Relaxed structures from a DFT study of P on Si's site at the Si core of the Frank partial of vacancy type in SiC (P63mc)

They can include metastable forms and reference structures, such as a clean host or a free molecule. Learned potentials proposed many of the starting structures, and made any amorphous part.

The defect in the dipole's cell (C360PSi359, net moment 1 μB), relaxed in r2SCAN:
720
Lattice="15.9459 -19.0004 0.0069 16.0182 19.0004 0.1043 0 0 12.3107" pbc="T T T"
C 15.936 -9.073 0.032
Si 19.474 -8.434 0.049
C 14.196 -6.488 0.05
C 21.253 -8.995 0.053
Si 24.799 -8.039 0.066
C 19.481 -6.546 0.07
Si 15.982 -5.929 0.066
Si 21.236 -5.864 0.073
C 16.03 -4.059 0.1
C 21.252 -3.998 0.091
C 10.709 -3.707 0.066
Si 17.793 -3.437 0.104
Si 12.549 -3.336 0.101
C 17.87 -1.565 0.139
Si 21.345 -0.913 0.134
C 8.989 2.865 0.119
C 19.489 3.422 0.144
Si 21.247 3.987 0.13
Si 16.031 4.057 0.146
C 10.69 5.605 0.115
Si 7.119 5.747 0.067
C 21.278 5.847 0.104
C 16.011 5.931 0.119
Si 12.459 6.376 0.117
Si 17.771 6.571 0.111
C 7.128 7.655 0.065
C 12.469 8.254 0.096
C 17.769 8.464 0.09
Si 10.661 8.683 0.087
Si 15.992 9.079 0.09
C 10.664 10.565 0.068
C 12.691 -1.51 0.181
Si 10.98 -0.87 0.232
Si 16.13 -0.934 0.152
C 16.119 0.931 0.18
C 21.227 0.913 0.244
Si 14.385 1.551 0.2
Si 19.509 1.55 0.191
C 14.293 3.411 0.157
Si 10.734 3.746 0.152
C 11.042 0.919 0.29
Si 9.222 1.024 0.396
Si 6.355 0.231 1.224
C 4.493 -0.357 1.348
C 7.998 -3.318 1.407
C 2.628 -2.901 1.449
Si 4.457 -2.306 1.421
Si 0.79 0.325 1.433
C 16.785 -16.752 1.475
C 18.62 -14.199 1.522
C 13.236 -14.036 1.507
Si 15.034 -13.486 1.517
Si 20.408 -13.517 1.549
C 15.043 -11.569 1.545
C 9.732 -11.101 1.522
Si 13.287 -10.821 1.539
C 7.946 -8.388 1.504
Si 11.514 -8.147 1.54
C 6.165 -5.675 1.479
Si 7.97 -5.224 1.464
C 25.232 0.505 1.49
Si 27.185 0.545 1.534
C 6.35 2.286 1.48
Si 2.666 2.879 1.473
C 20.403 -11.587 1.575
Si 18.609 -10.995 1.563
C 18.599 -9.095 1.581
C 13.267 -8.93 1.556
C 23.925 -8.746 1.603
Si 16.831 -8.456 1.577
Si 22.119 -8.304 1.596
C 16.844 -6.567 1.602
C 22.119 -6.435 1.61
C 11.52 -6.265 1.557
Si 18.61 -5.936 1.612
Si 13.339 -5.831 1.591
Si 23.867 -5.707 1.603
C 18.646 -4.064 1.638
C 13.398 -3.982 1.635
C 23.845 -3.884 1.602
Si 15.182 -3.417 1.645
Si 20.395 -3.404 1.637
Si 9.817 -3.011 1.609
Si 25.496 -2.963 1.596
C 29.11 -2.931 1.577
Si 24.209 -1.093 1.572
C 30.894 -0.305 1.55
C 27.372 2.525 1.575
Si 29.194 3.028 1.584
Si 8.039 3.308 1.632
Si 23.884 3.789 1.576
C 8.03 5.219 1.618
C 23.938 5.635 1.603
Si 25.758 6.001 1.608
Si 9.778 6.098 1.646
Si 20.417 6.506 1.641
C 9.798 7.982 1.629
Si 7.983 8.375 1.607
C 15.124 8.424 1.633
C 20.419 8.389 1.622
Si 23.996 8.722 1.612
Si 13.33 8.942 1.631
Si 18.656 9.077 1.625
C 13.32 10.843 1.61
C 18.643 10.976 1.608
Si 11.511 11.301 1.605
Si 22.203 11.415 1.604
Si 16.859 11.634 1.606
C 11.496 13.217 1.594
C 16.842 13.556 1.588
Si 13.218 14.09 1.588
Si 18.639 14.174 1.58
Si 14.972 16.756 1.563
C 15.276 -1.553 1.69
C 20.487 -1.545 1.671
Si 13.549 -0.915 1.718
Si 18.727 -0.937 1.681
C 13.566 0.927 1.75
C 18.682 0.927 1.729
Si 16.95 1.562 1.719
C 11.679 3.322 1.702
C 16.894 3.439 1.687
C 22.1 3.35 1.674
Si 13.41 3.991 1.692
Si 18.641 4.055 1.68
C 13.372 5.842 1.66
C 18.642 5.931 1.653
Si 15.126 6.537 1.655
C 9.949 -1.179 1.8
Si 11.827 1.507 1.803
Si 22.13 1.506 1.785
C 8.764 -0.069 2.044
C 7.282 -0.56 2.611
Si 7.181 -2.51 2.901
Si 3.567 0.306 2.921
C 14.047 -16.689 3.014
Si 15.878 -16.096 3.02
Si 8.848 -7.849 3.042
C 8.833 -5.95 3.021
Si 5.313 -4.947 3.01
C 5.346 -3.003 2.97
C 1.719 -0.324 2.961
P 24.454 1.281 2.969
C 3.588 2.238 3.003
Si 5.405 2.909 3.028
C 15.917 -14.171 3.051
Si 17.716 -13.554 3.065
Si 12.385 -13.296 3.05
C 17.719 -11.636 3.095
C 12.385 -11.384 3.073
Si 15.944 -10.968 3.089
Si 21.266 -10.884 3.123
Si 10.638 -10.569 3.063
C 15.937 -9.073 3.109
C 21.253 -8.995 3.13
C 10.601 -8.678 3.073
Si 14.179 -8.365 3.102
Si 19.474 -8.434 3.126
Si 24.799 -8.038 3.143
C 14.196 -6.487 3.127
C 19.482 -6.546 3.148
C 24.8 -6.166 3.141
Si 15.982 -5.929 3.144
Si 10.661 -5.571 3.095
Si 26.521 -5.263 3.139
C 10.709 -3.707 3.144
Si 22.991 -3.316 3.142
C 26.492 -3.328 3.134
Si 28.162 -2.33 3.113
C 23.152 -1.423 3.127
C 28.076 -0.264 3.07
Si 29.969 0.358 3.09
C 24.726 3.057 3.102
Si 26.567 3.327 3.12
C 5.385 4.872 3.081
C 26.603 5.245 3.144
Si 7.119 5.747 3.144
Si 23.077 6.326 3.145
C 7.128 7.655 3.143
C 23.079 8.201 3.15
C 10.664 10.565 3.145
C 21.305 10.845 3.145
C 15.975 10.982 3.149
Si 14.175 11.553 3.146
Si 19.539 11.586 3.143
C 14.148 13.495 3.129
C 19.529 13.507 3.123
Si 15.929 14.189 3.124
C 15.904 16.118 3.104
Si 17.728 16.751 3.09
Si 21.236 -5.865 3.151
C 16.03 -4.059 3.178
C 21.253 -3.999 3.169
Si 17.794 -3.437 3.182
Si 12.549 -3.336 3.178
C 17.872 -1.565 3.218
Si 16.131 -0.935 3.23
Si 21.355 -0.913 3.212
C 8.989 2.865 3.196
C 14.294 3.41 3.235
C 19.496 3.419 3.22
Si 10.734 3.747 3.229
Si 21.253 3.982 3.213
Si 16.032 4.057 3.223
C 10.689 5.605 3.193
C 21.28 5.845 3.18
C 16.011 5.931 3.197
Si 12.458 6.376 3.195
Si 17.772 6.571 3.189
C 12.469 8.255 3.174
C 17.769 8.463 3.167
Si 10.66 8.683 3.165
Si 21.323 8.954 3.157
Si 15.992 9.079 3.168
C 12.69 -1.51 3.259
Si 10.98 -0.87 3.31
C 16.122 0.93 3.26
C 21.283 0.916 3.32
Si 19.54 1.547 3.267
Si 14.387 1.551 3.278
C 11.042 0.919 3.368
Si 9.222 1.024 3.474
Si 6.355 0.231 4.302
C 4.492 -0.357 4.426
Si 7.97 -5.224 4.541
C 7.998 -3.318 4.485
C 2.628 -2.901 4.527
Si 4.457 -2.305 4.499
Si 0.792 0.325 4.511
C 25.288 0.48 4.461
C 16.786 -16.752 4.553
C 18.62 -14.199 4.6
C 13.238 -14.034 4.584
Si 15.036 -13.485 4.595
Si 20.408 -13.517 4.627
C 15.044 -11.568 4.622
C 9.733 -11.099 4.599
Si 18.609 -10.995 4.641
Si 13.288 -10.821 4.617
C 13.267 -8.93 4.633
C 7.946 -8.388 4.581
Si 11.514 -8.147 4.618
C 11.52 -6.265 4.635
C 6.165 -5.675 4.556
Si 24.223 -1.095 4.634
C 30.898 -0.304 4.629
Si 27.214 0.54 4.586
C 6.35 2.286 4.558
Si 2.667 2.879 4.551
Si 14.974 16.756 4.642
C 20.403 -11.587 4.653
C 18.599 -9.095 4.659
C 23.926 -8.746 4.68
Si 16.831 -8.456 4.655
Si 22.119 -8.304 4.674
C 16.845 -6.567 4.68
C 22.119 -6.435 4.688
Si 18.611 -5.936 4.689
Si 13.34 -5.831 4.668
Si 23.867 -5.707 4.682
C 18.647 -4.063 4.715
C 13.398 -3.982 4.713
C 23.847 -3.885 4.681
Si 15.182 -3.418 4.723
Si 20.397 -3.403 4.715
Si 9.817 -3.011 4.686
Si 25.5 -2.967 4.678
C 29.112 -2.932 4.655
C 20.492 -1.542 4.748
C 27.378 2.526 4.653
Si 29.198 3.031 4.663
Si 8.038 3.309 4.709
Si 23.882 3.794 4.671
C 8.03 5.219 4.696
C 23.94 5.639 4.67
C 13.372 5.842 4.738
C 18.643 5.93 4.729
Si 25.76 6.003 4.687
Si 9.778 6.098 4.723
Si 15.126 6.537 4.732
Si 20.418 6.504 4.717
C 9.798 7.982 4.706
Si 7.983 8.375 4.684
C 15.124 8.424 4.711
C 20.419 8.388 4.699
Si 23.996 8.723 4.689
Si 13.33 8.943 4.709
Si 18.657 9.076 4.702
C 13.32 10.843 4.688
C 18.643 10.976 4.685
Si 11.511 11.301 4.682
Si 22.203 11.415 4.681
Si 16.859 11.634 4.684
C 11.496 13.218 4.671
C 16.842 13.556 4.665
Si 13.218 14.089 4.665
Si 18.639 14.174 4.658
C 15.276 -1.554 4.767
Si 13.549 -0.915 4.795
Si 18.732 -0.937 4.759
C 13.566 0.927 4.827
C 18.7 0.927 4.803
Si 16.96 1.562 4.794
C 11.679 3.322 4.78
C 16.897 3.438 4.764
C 22.102 3.35 4.751
Si 13.41 3.991 4.769
Si 18.644 4.053 4.756
C 9.949 -1.179 4.878
Si 11.827 1.507 4.881
Si 22.189 1.498 4.896
C 8.763 -0.069 5.122
C 7.282 -0.56 5.688
C 5.346 -3.003 6.048
Si 7.18 -2.51 5.979
C 1.719 -0.324 6.04
Si 3.567 0.306 6
Si 24.48 1.273 5.975
C 14.046 -16.69 6.093
Si 15.877 -16.096 6.098
C 15.916 -14.171 6.129
Si 17.715 -13.555 6.143
Si 12.386 -13.295 6.128
Si 10.639 -10.568 6.142
Si 8.848 -7.849 6.12
C 8.833 -5.95 6.098
Si 5.313 -4.947 6.088
C 28.068 -0.267 6.144
C 3.588 2.238 6.081
Si 5.405 2.909 6.106
C 17.719 -11.636 6.173
C 12.386 -11.382 6.151
Si 15.944 -10.968 6.167
Si 21.266 -10.884 6.2
C 15.937 -9.073 6.187
C 21.253 -8.995 6.208
C 10.601 -8.677 6.15
Si 14.179 -8.365 6.18
Si 19.474 -8.434 6.204
Si 24.799 -8.039 6.221
C 14.196 -6.488 6.205
C 19.482 -6.546 6.225
C 24.801 -6.168 6.22
Si 15.982 -5.929 6.222
Si 21.236 -5.864 6.229
Si 10.661 -5.571 6.173
Si 26.522 -5.265 6.217
C 21.254 -3.998 6.247
C 10.709 -3.707 6.221
Si 22.992 -3.315 6.22
C 26.494 -3.334 6.213
Si 28.161 -2.332 6.191
C 23.157 -1.418 6.201
Si 29.966 0.357 6.167
C 24.707 3.094 6.187
Si 26.551 3.327 6.202
C 5.384 4.872 6.159
C 26.606 5.249 6.222
Si 7.119 5.747 6.222
Si 23.078 6.325 6.222
C 7.128 7.655 6.221
C 23.079 8.2 6.226
C 17.77 8.463 6.244
Si 10.661 8.683 6.243
Si 21.323 8.954 6.234
Si 15.993 9.079 6.245
C 10.664 10.565 6.223
C 21.305 10.845 6.222
C 15.975 10.982 6.226
Si 14.175 11.553 6.223
Si 19.539 11.586 6.221
C 14.148 13.495 6.207
C 19.529 13.507 6.201
Si 15.929 14.189 6.202
C 15.904 16.118 6.183
Si 17.728 16.751 6.169
C 16.031 -4.059 6.256
Si 17.794 -3.437 6.26
Si 12.549 -3.336 6.256
C 17.873 -1.564 6.294
C 12.69 -1.511 6.336
Si 16.132 -0.935 6.307
Si 21.357 -0.911 6.294
C 16.125 0.93 6.334
C 8.989 2.865 6.274
C 14.294 3.41 6.312
C 19.495 3.42 6.298
Si 10.734 3.747 6.307
Si 21.254 3.982 6.289
Si 16.033 4.057 6.3
C 10.689 5.606 6.27
C 21.28 5.845 6.256
C 16.011 5.93 6.274
Si 12.458 6.376 6.272
Si 17.772 6.57 6.265
C 12.469 8.255 6.252
Si 10.979 -0.87 6.387
C 11.041 0.919 6.445
C 21.28 0.918 6.411
Si 19.543 1.549 6.351
Si 14.389 1.55 6.354
Si 9.222 1.024 6.551
Si 6.355 0.231 7.38
C 4.492 -0.357 7.504
C 16.784 -16.752 7.631
C 6.165 -5.675 7.634
Si 7.97 -5.224 7.619
C 7.998 -3.318 7.563
C 2.628 -2.901 7.605
Si 4.457 -2.306 7.577
Si 0.789 0.325 7.59
C 25.27 0.456 7.552
C 6.35 2.286 7.636
Si 2.666 2.878 7.629
C 18.619 -14.199 7.678
C 13.236 -14.036 7.662
Si 15.034 -13.487 7.673
Si 20.408 -13.517 7.705
C 15.044 -11.569 7.7
C 20.403 -11.587 7.73
C 9.733 -11.099 7.677
Si 18.609 -10.995 7.718
Si 13.288 -10.821 7.695
C 18.599 -9.096 7.737
C 13.267 -8.929 7.711
Si 16.831 -8.456 7.733
C 7.945 -8.388 7.659
Si 11.514 -8.146 7.696
C 11.52 -6.265 7.712
Si 13.339 -5.831 7.746
C 29.11 -2.931 7.734
Si 24.227 -1.103 7.714
C 30.893 -0.305 7.708
Si 27.191 0.531 7.664
C 27.37 2.521 7.731
Si 29.191 3.027 7.74
Si 23.88 3.797 7.743
C 11.496 13.216 7.75
C 16.841 13.556 7.743
Si 13.217 14.089 7.743
Si 18.639 14.174 7.735
Si 14.972 16.756 7.72
C 23.925 -8.746 7.758
Si 22.119 -8.305 7.752
C 16.844 -6.567 7.758
C 22.118 -6.437 7.765
Si 18.61 -5.936 7.767
Si 23.866 -5.71 7.759
C 18.646 -4.063 7.793
C 13.398 -3.982 7.79
C 23.844 -3.89 7.759
Si 15.182 -3.417 7.8
Si 20.396 -3.403 7.792
Si 9.817 -3.011 7.764
Si 25.497 -2.975 7.755
C 15.276 -1.553 7.844
C 20.49 -1.543 7.826
Si 18.73 -0.936 7.836
Si 8.038 3.308 7.787
C 16.896 3.439 7.841
C 22.095 3.357 7.834
Si 13.41 3.99 7.846
Si 18.642 4.055 7.834
C 8.03 5.219 7.774
C 23.936 5.644 7.751
C 13.372 5.842 7.815
C 18.643 5.931 7.807
Si 25.757 6.003 7.764
Si 9.778 6.098 7.801
Si 15.126 6.537 7.809
Si 20.417 6.506 7.794
C 9.798 7.982 7.784
Si 7.983 8.375 7.762
C 15.124 8.423 7.788
C 20.419 8.389 7.776
Si 23.996 8.722 7.767
Si 13.33 8.942 7.786
Si 18.657 9.077 7.779
C 13.32 10.843 7.766
C 18.643 10.976 7.763
Si 11.511 11.3 7.76
Si 22.203 11.415 7.759
Si 16.859 11.634 7.762
Si 13.549 -0.915 7.872
C 13.566 0.927 7.902
C 18.692 0.928 7.881
Si 16.956 1.562 7.871
C 11.679 3.322 7.857
C 9.949 -1.179 7.956
Si 11.827 1.507 7.957
Si 22.166 1.509 7.999
C 8.764 -0.069 8.2
C 7.282 -0.56 8.766
Si 24.468 1.27 9.046
C 5.346 -3.003 9.126
Si 7.181 -2.51 9.057
C 1.717 -0.324 9.118
Si 3.566 0.306 9.078
C 14.042 -16.691 9.17
Si 15.875 -16.097 9.176
C 15.915 -14.172 9.207
Si 17.715 -13.555 9.22
Si 12.384 -13.297 9.205
C 12.385 -11.383 9.229
Si 15.944 -10.968 9.244
Si 10.638 -10.569 9.219
C 10.601 -8.677 9.228
Si 8.847 -7.85 9.198
C 8.833 -5.95 9.176
Si 5.313 -4.948 9.165
C 28.055 -0.268 9.226
Si 29.957 0.357 9.246
C 3.587 2.238 9.159
Si 5.405 2.909 9.184
C 5.384 4.872 9.236
Si 17.727 16.751 9.246
C 17.719 -11.636 9.25
Si 21.266 -10.884 9.278
C 15.936 -9.073 9.265
C 21.253 -8.996 9.286
Si 14.179 -8.365 9.257
Si 19.474 -8.434 9.282
Si 24.799 -8.04 9.299
C 14.196 -6.488 9.282
C 19.481 -6.546 9.303
C 24.8 -6.168 9.298
Si 15.982 -5.929 9.299
Si 21.236 -5.865 9.306
Si 10.661 -5.571 9.251
Si 26.521 -5.266 9.296
C 16.03 -4.059 9.333
C 21.252 -3.999 9.324
C 10.709 -3.707 9.299
Si 17.794 -3.437 9.337
Si 12.549 -3.336 9.333
Si 22.99 -3.315 9.297
C 26.492 -3.336 9.291
Si 28.156 -2.331 9.269
C 23.153 -1.418 9.279
C 24.7 3.091 9.263
Si 26.544 3.323 9.278
C 26.603 5.247 9.299
C 10.69 5.605 9.348
Si 7.119 5.747 9.3
C 21.277 5.85 9.335
Si 23.076 6.328 9.3
Si 12.459 6.376 9.35
Si 17.772 6.571 9.343
C 7.128 7.655 9.298
C 23.078 8.203 9.305
C 12.469 8.254 9.329
C 17.77 8.464 9.322
Si 10.661 8.682 9.32
Si 21.323 8.955 9.312
Si 15.993 9.079 9.323
C 10.664 10.564 9.301
C 21.305 10.846 9.3
C 15.975 10.982 9.304
Si 14.175 11.553 9.301
Si 19.539 11.586 9.298
C 14.147 13.496 9.285
C 19.529 13.507 9.278
Si 15.929 14.189 9.279
C 15.902 16.118 9.261
C 17.87 -1.565 9.37
C 12.691 -1.51 9.414
Si 16.13 -0.935 9.384
Si 21.353 -0.912 9.371
C 16.119 0.93 9.41
Si 14.385 1.551 9.43
Si 19.528 1.55 9.43
C 8.989 2.865 9.352
C 14.293 3.411 9.39
C 19.49 3.422 9.377
Si 10.734 3.746 9.384
Si 21.247 3.988 9.368
Si 16.032 4.057 9.377
C 16.011 5.931 9.351
Si 10.98 -0.87 9.465
C 11.042 0.919 9.522
C 21.258 0.916 9.496
Si 9.222 1.024 9.628
Si 6.355 0.231 10.457
C 7.998 -3.318 10.64
C 4.492 -0.357 10.582
C 16.783 -16.752 10.708
C 13.235 -14.037 10.739
Si 15.033 -13.487 10.75
C 7.945 -8.388 10.737
C 6.165 -5.675 10.712
Si 7.97 -5.224 10.697
C 2.628 -2.901 10.682
Si 4.457 -2.306 10.654
Si 0.787 0.325 10.668
C 25.246 0.467 10.663
C 6.35 2.286 10.713
Si 2.665 2.878 10.706
C 18.619 -14.2 10.755
Si 20.408 -13.518 10.782
C 15.043 -11.569 10.778
C 20.403 -11.587 10.808
C 9.732 -11.1 10.754
Si 18.609 -10.995 10.796
Si 13.287 -10.822 10.772
C 18.599 -9.096 10.814
C 13.266 -8.93 10.789
C 23.925 -8.746 10.836
Si 16.83 -8.456 10.81
Si 22.119 -8.305 10.829
Si 11.514 -8.147 10.773
C 16.844 -6.567 10.835
C 22.118 -6.437 10.843
C 11.52 -6.265 10.79
Si 18.61 -5.937 10.845
Si 13.339 -5.831 10.824
Si 23.865 -5.709 10.837
C 23.842 -3.889 10.836
Si 9.817 -3.011 10.841
Si 25.494 -2.972 10.831
C 29.107 -2.93 10.812
Si 24.221 -1.099 10.794
C 30.887 -0.305 10.787
Si 27.174 0.533 10.751
C 27.366 2.521 10.808
Si 29.188 3.026 10.817
Si 23.877 3.795 10.818
C 23.934 5.643 10.829
Si 25.756 6.002 10.841
Si 7.983 8.375 10.84
Si 23.996 8.721 10.845
C 13.32 10.842 10.843
C 18.643 10.976 10.841
Si 11.511 11.3 10.838
Si 22.203 11.414 10.837
Si 16.859 11.634 10.839
C 11.496 13.216 10.828
C 16.842 13.556 10.821
Si 13.217 14.09 10.821
Si 18.639 14.174 10.813
Si 14.97 16.756 10.798
C 18.645 -4.064 10.87
C 13.398 -3.982 10.868
Si 15.182 -3.417 10.878
Si 20.394 -3.405 10.869
C 15.276 -1.553 10.922
C 20.485 -1.546 10.902
Si 18.726 -0.937 10.913
Si 16.946 1.562 10.947
Si 8.039 3.308 10.865
C 11.679 3.322 10.935
C 16.893 3.44 10.92
C 22.09 3.36 10.909
Si 13.41 3.991 10.924
Si 18.639 4.056 10.912
C 8.03 5.219 10.851
C 13.372 5.842 10.893
C 18.642 5.932 10.886
Si 9.778 6.098 10.879
Si 15.126 6.537 10.887
Si 20.417 6.507 10.873
C 9.798 7.982 10.862
C 15.124 8.423 10.866
C 20.419 8.389 10.855
Si 13.33 8.942 10.864
Si 18.657 9.077 10.858
C 9.95 -1.179 11.033
Si 13.549 -0.915 10.95
C 13.566 0.927 10.981
C 18.676 0.927 10.955
Si 11.827 1.507 11.036
Si 22.149 1.51 11.07
C 8.764 -0.068 11.277
C 7.282 -0.559 11.844
Si 7.181 -2.51 12.134
C 14.042 -16.691 12.247
Si 5.313 -4.948 12.243
C 5.346 -3.003 12.203
C 1.718 -0.324 12.194
Si 3.566 0.306 12.154
Si 24.423 1.282 12.157
C 3.587 2.238 12.236
Si 15.875 -16.097 12.253
C 15.915 -14.172 12.284
Si 17.715 -13.555 12.298
Si 12.384 -13.296 12.282
C 17.718 -11.636 12.328
C 12.385 -11.383 12.306
Si 15.944 -10.968 12.322
Si 10.638 -10.569 12.296
C 10.601 -8.678 12.306
Si 14.179 -8.365 12.335
Si 8.847 -7.85 12.275
C 8.833 -5.95 12.254
Si 10.661 -5.571 12.329
Si 28.154 -2.331 12.348
C 28.04 -0.267 12.31
Si 29.955 0.358 12.326
Si 5.405 2.909 12.261
C 24.703 3.098 12.338
C 5.384 4.872 12.314
C 15.903 16.118 12.337
Si 17.728 16.751 12.323
Si 21.266 -10.884 12.356
C 24.8 -6.168 12.375
Si 26.52 -5.265 12.373
Si 22.989 -3.312 12.374
C 26.49 -3.335 12.368
C 23.15 -1.413 12.358
Si 26.545 3.324 12.352
C 26.605 5.247 12.377
Si 23.077 6.323 12.379
C 23.079 8.199 12.384
Si 21.323 8.954 12.39
C 21.305 10.845 12.378
C 15.975 10.982 12.382
Si 14.175 11.553 12.379
Si 19.539 11.586 12.376
C 14.147 13.495 12.362
C 19.529 13.506 12.356
Si 15.929 14.189 12.357
